| Compound | System | Functional | Remark | 298 K reaction enthalpy [eV] |
|---|---|---|---|---|
| the reaction Ru(acac)2(CO)2(g) + 1/2 Si2H6(g) → Ru(s) + SiH3OC(CH3)(CHC(CH3)(O))(g) + 7/2 CHCOH(g) + 1/4 O2(g) | acac: acetylacetonate | ωB97M-V with measured sublimation enthalpies | this method missed its lab check | 10.04 |
| the reaction Ti(CH3)Cl3(g) + 7 SiH3Cl(g) → TiSi2(s) + 5 SiCl2(g) + 10 H2(g) + CH4(g) | - | CCSD(T) with measured sublimation enthalpies and rev-vdW-DF2's formation energy of the solid | - | 5.44 |
| reaction Ni(tmeda)Cl2(g) + BH3(g) → Ni(s) + BHCl2(g) + 2 C2H2(g) + 2 HCN(g) + 6 H2(g) | tmeda: tetramethylethylenediamine | ωB97M(2) with measured sublimation enthalpies | the same calculation in ωB97M-V missed its lab check | 7.77 |
| reaction WOCl4(g) + 3/2 chd(g) → W(s) + 4/3 C6H6(g) + CO(g) + 4 HCl(g) | chd: 1,3-cyclohexadiene | CCSD(T) with measured sublimation enthalpies | - | 1.45 |
| reaction Co(acac)2(g) + 9/5 SiH4(g) → Co(s) + 9/5 SiH3OC(CH3)(CHC(CH3)(O))(g) + 1/5 CO2(g) + 4/5 CH4(g) | acac: acetylacetonate | ωB97M-V with measured sublimation enthalpies | this method missed its lab check | -1.46 |
| the reaction Pt(CH3)2(CO)2(g) + 7/2 O2(g) → Pt(s) + 2 CO2(g) + 2 CO(g) + 3 H2O(g) | - | CCSD(T) with measured sublimation enthalpies | - | -15.51 |